Simulation summary

| Compound | Space group | System | Theory | Remark | Result |
|---|---|---|---|---|---|
| otherwise clean GaN(10-10) surface | - | reaction NH3(g) + CH3* → NH2* + CH4(g) (exchange with a surface group; the molecule's H atom bonds to the surface group's C atom, and the rest of the molecule stays on the surface) at a surface B atom next to N, neighbouring N atom carrying H, lateral cell area 1.32 nm² | r2SCAN+rVV10 | not checked against measurements | barrier height referenced to the adsorbed state 1.91 eV; E_TS relative to separated reactants 0.24 eV; reverse barrier height with respect to the products in their adsorbed state 1.25 eV |
| quartz (SiO2) | P3221, No. 154 | Hf–Li complex (Hf_Si–Li_i), 0 charge state, S = 1/2, symmetry close to C2 | r2SCAN on HSE06 geometries | this charge is never the stable one | spin population summed over all Hf atoms 0.59 electrons; spin population summed over all Li atoms 0.01 electrons; spin population summed over all O atoms 0.38 electrons; spin population summed over all Si atoms 0.03 electrons |
| α-Al2O3 | R-3c | Mg on Al's site next to Zn on Al's site, charge +1, spin 3/2, about C1 symmetry, nucleus: Mg with 6 O at 1.93 to 2.33 Å, part of the defect, 2.33 Å from the atom with the most spin | DD-PBE0 on HSE06 geometries | the isotropic part lacks core polarization | isotropic HFCC of magnesium-25 1.09 MHz; ²⁵Mg axial hyperfine parameter b (A∥ = a + 2b) -0.26 MHz |
| cubic diamond (C) | - | Ge–C complex (Ge_C–C_i), charge -2, Cs symmetry, local vibrational mode: the 4th highest of 5 found about its light atoms, mostly of atoms other than the defect's C | r2SCAN | the defect has a further local mode, which wasn't calculated | mode frequency (harmonic) 1470 cm⁻¹ |
| non-crystalline Ga-Zn oxide of metal composition Ga:Zn = 1:1 | - | O atom (bonded to 2 Ga and 1 Zn; 2.80 Å from the defect) at an O vacancy holding two H (charge 0; as two H on metals; the missing O was bonded to 2 Ga and 1 Zn; nearest metals Ga at 1.7 Å, Ga at 2.0 Å, Zn at 2.4 Å, Zn at 3.0 Å and Zn at 3.3 Å) | r2SCAN | not checked against measurements; a learned potential made the glass; with the core hole its sign may differ | initial-state O 1s binding energy relative to the average for oxygen in the defect-free film 0.06 eV; initial-state ΔBE(O 1s) vs. the same atom without the defect 0.04 eV |
| amorphous InGaZnO4 with 6.9 OH per nm² | - | band of the Si-H stretch of SiH2 bonded to N and O (the lower in wavenumber of 2 such; one mode per cell) at the reacting site before the step O-SiH2(NHtBu)* + H2O → O-SiH2(OH)* + tBuNH2 (earlier: SiH2(NHtBu)2 binds at O-H and loses NHtBu as tBuNH2), 1.2 nm² cell | r2SCAN+rVV10 | not checked against measurements; one small patch, and a learned potential made the glass | infrared intensity I_⊥ (per cell, field perpendicular to the surface plane) 34 km/mol |
| CdTe (F-43m) with Cu on 6.25% of the Cd sites (9.0×10²⁰ cm⁻³) | - | periodic array of neutral dopants, at the undoped r2SCAN+rVV10 lattice, no spin-orbit coupling | TASK on r2SCAN geometries | not checked against measurements | ΔE on doping, lowest split VBM level (minority spin) -0.471 eV; minority-spin spectral weight of the lowest level of the split valence band edge 16 %; doping-induced shift of the second-lowest level of the split valence band edge (minority spin) 0.248 eV; spectral weight of the second-lowest VBM-derived level (minority spin) 80 % |
| interstitial H in amorphous In-Al-Zn oxide (In:Al:Zn = 3:1:2) | - | mean over 6 sites with 1 In + 1 Zn around the site | HSE06 | a learned potential made the glass; probably too shallow; leaves out levels buried in the valence band | ε_occ(H) − E_CBM, q = -1 -1.95 eV |
| the reaction CCN* → CN* + C* on Pt(111) | - | - | harmonic transition-state theory on r2SCAN+rVV10//rev-vdW-DF2 | the same calculation in rev-vdW-DF2 missed its lab check on barriers | log10(k_f/s⁻¹) at 200 °C -0.3; log10(k_f/s⁻¹) at 300 °C 2.0; log10(k_f/s⁻¹) at 400 °C 3.6; log10 of the reverse reaction rate per site in s⁻¹ at unit coverages and 300 °C 1.8 |
| the reaction Ir(EtCp)(cod)* + O* → Ir(cyclo[CCH2CH2CHCHCH2CH2CH])(EtCp)* + OH* on Ir(100) | - | cod: 1,5-cyclooctadiene | harmonic transition-state theory on optB88-vdW//rev-vdW-DF2 | the same calculation in rev-vdW-DF2 missed its lab check on barriers; an adsorbate's ring lies on the surface, and has nearly left its metal | log10 of the reverse reaction rate per site in s⁻¹ at unit coverages and 300 °C -30.5 |
| InF3 surface with (01-12) orientation | - | ligand transfer F* + TiCl4 → Cl* + TiFCl3, which hands Cl to a top In atom (originally bonded to 6 F; already with 2 Cl in place of as many F), 1.17 nm² slab cell | r2SCAN+rVV10 | the ligand ends on another atom | Cl···In distance in the product between the atoms meant to bond 4.50 Å |
| ferroelectric orthorhombic HfO2 | - | F–F complex (F_O–F_O), charge -1, spin 1/2, on the O site with 3 Hf at a mean 2.10 Å and the O site with 4 Hf at a mean 2.18 Å, about C1 symmetry, nucleus: Hf with 6 O at 2.13 to 2.23 Å and 1 F at 2.30 Å, 3.31 Å from the atom with the most spin | DD-PBE0 on HSE06 geometries | this charge is never the stable one; the electron may be partly the host's own | spin density integrated over the atom's Voronoi cell 0.065 electrons |
| clean RuO2(110) surface | - | ordered monolayer of the carboxylic acid C9H18O2 (R-COOH → RCOO* + H*, R = octyl, H* on a surface anion), packing density 5.1 molecules/nm², 2 per supercell | r2SCAN+rVV10 on rev-vdW-DF2 geometries | this kind of calculation missed its lab check; r2SCAN+rVV10's magnetism here may be an artefact; such changes were mostly too negative; not every molecule is bonded to the surface; protons moved, so the layer isn't quite the equation's product; without spin, though the layer may be magnetic | work-function modification Δϕ due to the coating -1.20 eV |
| elementary step cyclo[CH(SiH2)CHCHCHCH]* → cyclo[CH(SiH)CHCHCHCH]* + H* on Si-terminated HfSi (210), axes b < c < a | - | - | rev-vdW-DF2 | - | breaking Si-H bond distance at the TS 1.76 Å; magnitude of the imaginary frequency at the transition state in the rigid-slab approximation 440 cm⁻¹; net QTAIM charge on the adsorbate in the transition state -0.71 e; ZPE correction to the forward barrier -0.03 eV |
| C on O's site with added H near the interface of amorphous Al2O3 on bixbyite In2O3(001) | - | 2.5 Å into the bixbyite In2O3 from interface 1 | HSE06 | one site in one model; includes a wider rearrangement of the stack; the passivant doesn't stay bonded at the defect; its depth differs with its charge; not checked against measurements | energy released on binding a free H atom, with the defect in charge state +4 both before and after 1.79 eV; energy released on binding a free H atom, with the defect in charge state +3 both before and after 4.13 eV; E_b vs. free H atom (E_F = E_c of bixbyite In2O3, > 0 if bound) 2.50 eV |
| cubic Rh | Fm-3m, No. 225 | random substitution of rhodium by tin, concentration of 2.9 per 100 host sites | r2SCAN on PBEsol geometries | - | approx. Rh share of PDOS(E_F) 100 %; approx. Sn share of PDOS(E_F) 0.0 % |